{"compound": "CH3NCH2* → CH3NCH* + H* on Rh(111)", "method": "rev-vdW-DF2", "remark": "this method missed its lab check", "transition-state energy relative to the adsorbed reactant [eV]": 0.41, "E_a,app (from the gas-phase reactant) [eV]": -1.36}